{"compound": "NaBaVF6", "space_group": "P312", "system": "+1% biaxial strain in the (0001) plane, other dimensions held", "method": "HSE06", "maximum local spin moment [Bohr magnetons]": 1.870, "strain-induced change in total energy [meV per atom]": 0.676, "average of the two in-plane principal stresses (tension taken as positive) [GPa]": 1.104}
{"compound": "FeCoLiO₃", "space_group": "C2", "method": "r2SCAN-L", "maximum local spin moment [Bohr magnetons]": 3.844}